{"compound": "HfNbTi2O8", "space_group": "Immm", "system": "neutral hafnium on the titanium site, supercell size: 36 atoms, reference: pure elements", "method": "r2SCAN+rVV10", "remark": "doubtful: it includes the strain energy of another functional's geometry", "energy of formation [eV]": -1.17}
{"compound": "Ga2Al3As2Sb3", "space_group": "R3m", "method": "HSE06 hybrid DFT", "computed Eg^dir [eV]": 0.468}